| Compound | Space group | Case | Functional | Remark | Surface formation energy [J/m²] |
|---|---|---|---|---|---|
| (100)-oriented Cd1 Li2 S4 Si1 surface | I-4 | 5.6 Å thick layer | r²SCAN | - | 0.51 |
| (010)-oriented chromium diarsenide surface | Cmc21 | 5.7 Å thick layer | rSCAN | doubtful: it includes the strain energy of another functional's geometry | 0.22 |
| HfCu2 | I4/mmm | (110) surface, 11.5 Å film | vdW-DF-cx | doubtful: it includes the strain energy of another functional's geometry | 1.86 |
| Fe-Co-Al compound Fe2Co2Al7 | C2/m | (010)-oriented surface, 7.4 Å thick layer | MS1 | doubtful: it includes the strain energy of another functional's geometry | 2.08 |
| indium gallium telluride (InGaTe3) | Cc | (010)-oriented surface, 6.4 Å thick layer | SCAN+rVV10 | doubtful: it includes the strain energy of another functional's geometry | 0.34 |
| lead cadmium zinc selenide (PbCdZn2Se4) | I-4 | (100)-oriented surface, 15.3 Å thick layer | GGA-PBEsol | - | 0.31 |
| vanadium hafnium niobium carbide (VHfNbC3) | P3m1 | (11-20)-oriented surface, 9.4 Å thick layer | r²SCAN | - | 3.33 |
| Rh-Co-Al compound RhCo2Al3 | P4/mmm | (110)-oriented surface, 8.2 Å thick layer | MACE-MPA-0 (machine-learned potential) | - | 1.98 |
| barium silver silicide (BaAgSi) | P63/mmc | (11-20)-oriented surface, 4.4 Å thick layer | GGA-PBEsol | - | 0.83 |
| Hf-Ta-Mo compound HfTa5Mo4 | P4/mmm | (101)-oriented surface, 9.5 Å thick layer | r²SCAN | - | 3.01 |
| Zr-Pd-Cu compound ZrPd2Cu | Pmmn | (001)-oriented surface, 9.7 Å thick layer | DFT-LDA | doubtful: it includes the strain energy of another functional's geometry | 2.09 |
| Cs2TlAs | P21/m | (010) surface, 9.9 Å film | PBEsol+D3(BJ) | doubtful: it includes the strain energy of another functional's geometry | 0.39 |
| Pt-Ag compound Pt3Ag2 | R-3m | (10-11)-oriented surface, 9.6 Å thick layer | vdW-DF-C09 | doubtful: it includes the strain energy of another functional's geometry | 2.14 |
| silver tin telluride (Ag2SnTe3) | Cmc21 | (110)-oriented surface, 20.2 Å thick layer | r2SCAN+SOC | doubtful: it includes the strain energy of another functional's geometry | 0.25 |
| iridium palladium silicide (IrPdSi2) | Pmc21 | (010)-oriented surface, 18.2 Å thick layer | optB88-vdW | doubtful: it includes the strain energy of another functional's geometry | 1.98 |
| Sr-Ca compound Sr2Ca | I4/mmm | (110)-oriented surface, 5.8 Å thick layer | PET-MAD-S 1.6 (machine-learned potential) | - | 0.41 |
| Zr-Co-Al compound Zr2Co2Al | Immm | (010)-oriented surface, 13.0 Å thick layer | GGA-PBEsol | - | 2.28 |
| (11-20)-oriented Al5 As1 P3 Sb1 surface | R3m | 4.0 Å thick layer | HSE | - | 0.62 |
| Hf-Ga compound Hf5Ga | Cmmm | (010)-oriented surface, 19.6 Å thick layer | HSE | doubtful: it includes the strain energy of another functional's geometry | 2.06 |
| cesium zinc indium phosphide (CsZnInP2) | C2/m | (110)-oriented surface, 11.9 Å thick layer | HSE | - | 0.48 |
| Pd-Sn compound PdSn | P63/mmc | (10-10)-oriented surface, 14.1 Å thick layer | r²SCAN | - | 0.99 |
| Fe-Pd-Au compound FePd3Au | C2/c | (001)-oriented surface, 9.0 Å thick layer | r²SCAN | - | 1.41 |
| barium copper oxide (Ba2Cu3O5) | Cmmm | (100)-oriented surface, 5.9 Å thick layer | optPBE-vdW | doubtful: it includes the strain energy of another functional's geometry | 0.72 |
| palladium platinum nickel germanide (PdPt2NiGe2) | P3m1 | (11-20)-oriented surface, 8.0 Å thick layer | BEEF-vdW | doubtful: it includes the strain energy of another functional's geometry | 1.31 |
| (001)-oriented bismuth orthoniobate surface | I41/a | 8.4 Å thick layer | HSE12 | doubtful: it includes the strain energy of another functional's geometry | 0.54 |
| V-Mo-Mn compound V2MoMn | Fm-3m | (110)-oriented surface, 10.4 Å thick layer | r²SCAN | - | 3.09 |
| rubidium calcium antimonide (RbCaSb) | P4/nmm | (100)-oriented surface, 10.7 Å thick layer | r²SCAN | - | 0.45 |
| LaAgPb | P63mc | (11-20) surface, 4.9 Å film | HSE | doubtful: it includes the strain energy of another functional's geometry | 0.90 |
| (10-10)-oriented Pd6 Sb2 Si1 surface | P-62m | 18.1 Å thick layer | r²SCAN | - | 0.84 |
| YTlSeTe | P-6m2 | (11-20) surface, 10.5 Å film | r2SCAN+rVV10 | - | 0.66 |
| scandium tungsten nitride (ScWN3) | P21/m | (010)-oriented surface, 5.2 Å thick layer | TM | doubtful: it includes the strain energy of another functional's geometry | 1.66 |
| Ru-Ir-Co compound RuIr2Co2 | R-3m | (10-11)-oriented surface, 9.1 Å thick layer | r²SCAN | - | 2.71 |